First-principles data

| formula | symmetry | case | method | remark | result |
|---|---|---|---|---|---|
| one Pt ad-atom on Pt(111) covered by 1.0 ML of pseudomorphic Cu | - | - | transition-state theory on RPBE | not checked against measurements; the added element's arrangement is assumed; the prefactor is assumed, and may be tenfold off; only a scale, as the barrier is under 3 kT | rate per path of hopping in the easiest direction (250 °C) 9.7e+11 s⁻¹; rate per path of hopping in the easiest direction (400 °C) 2.1e+12 s⁻¹ |
| rock-salt phase of AlN containing 2.08 at.% Si (cation basis) and 2.08 at.% C (anion basis) | - | stress-free, one quasi-random Al47SiCN47 cell | r2SCAN | not checked against measurements | lattice constant a 4.040 Å |
| zinc blende Si0.5Ge0.5 | F-43m | Zn at the Si position, an ordered alloy, net spin 2 μB at charge 0 and 1 μB at charge -1 | r2SCAN | the spin is unsure; depends on the cell's size; from an extrapolated curve; such barriers missed their lab check, and real ones can be far lower | classical capture barrier from the configuration-coordinate curves (hole capture at charge -1) 0.12 eV; Marcus capture barrier (hole capture at charge -1) 0.09 eV |
| initially bare Au(100), after adsorbing 0.7 Cl per nm² | - | removal of one surface atom as Au(g), 1.34 nm² cell | RPBE//r2SCAN+rVV10 | not checked against measurements; an upper bound | removal energy (at the easiest site found, with any ligands taken from the surface) 2.81 eV |